First-principles data

Cl diffusion along the Σ5 (001) twist grain boundary in bcc Mo
functional: DFT (r2SCAN)
remark: this method missed its lab check
migration barrier of the pair of substitutional Cl and a vacancy on Mo sites (along [310]): 1.44 eV
migration barrier of the pair of substitutional Cl and a vacancy on Mo sites (along [-130]): 1.44 eV
migration barrier of the Cl interstitial or interstitialcy (along [310]): 1.45 eV
migration barrier of the Cl interstitial or interstitialcy (along [-130]): 1.45 eV